[DFT (r2SCAN)] TaPt7Si8 [Pm]: mean distance between the tantalum site and the 10 closest atoms = 2.722 Å
[DFT (PBEsol)] monoclinic ordered TaGe₀.₅Si₁.₅ [C2]: mean distance between the tantalum site and the 10 closest atoms = 2.728 Å
[DFT (PBE)] TaTiGeSi3 [C2]: mean distance between the tantalum site and the 10 closest atoms = 2.732 Å
[DFT (r2SCAN)] monoclinic W₃TaSi₈ [P2/m]: mean distance between the tantalum site and the 10 closest atoms = 2.635 Å
[DFT (r2SCAN)] monoclinic HfTaSi₃Ge [Cm]: mean distance between the tantalum site and the 10 closest atoms = 2.737 Å
[DFT (r2SCAN)] monoclinic Ta₃WSi₈ [C2]: mean distance between the tantalum site and the 10 closest atoms = 2.695 Å
[DFT (PBE)] monoclinic W₂TaSi₆ [C2/m]: mean distance between the tantalum site and the 10 closest atoms = 2.669 Å
[DFT (PBEsol)] monoclinic ZrTa₃Si₈ [Cm]: mean distance between the tantalum site and the 10 closest atoms = 2.709 Å
[DFT (PBEsol)] TaW2Ge3Si3 [Cm]: mean distance between the tantalum site and the 10 closest atoms = 2.694 Å
[DFT (PBE)] monoclinic W₃TaGe₂Si₆ [C2/m]: mean distance between the tantalum site and the 10 closest atoms = 2.680 Å